Simulation summary

Crystal; Space group; System; Theory; Remark; Result
rock-salt lead selenide; -; Ta_Pb center, 1 in 16; rev-vdW-DF2; doubtful: it includes the strain energy of another functional's geometry; substitution energy E_sub 2.17 eV
AgNiPd6; P4/mmm, no. 123; -; DFT-PBEsol; -; "length of lattice vector a 3.858 Å; c lattice constant 7.703 Å"
MoV(1 1 0) surface; Pm-3m, no. 221; 12.9 Å film; HISS+SOC; -; work function Φ 4.74 eV
RaCa2As2; P-3m1; -; PET-MAD-S 1.6 (machine-learned potential); -; frequency of the lowest Γ-point optical mode (negative values denote imaginary frequencies) 55.09 cm-1